r²SCAN predicts that MgY₂ [P4/mmm] has an interband ε2 (3 eV) of 9.4 and an interband ε2 (5 eV) of 4.4.

r²SCAN gives PtPd₂Ge [P4/mmm] an interband ε2 (0.5 eV) of 26, an interband ε2 (0.75 eV) of 24, an interband ε2 (1 eV) of 26, an interband ε2 (1.25 eV) of 32, an interband ε2 (1.5 eV) of 36 and an interband ε2 (2 eV) of 52.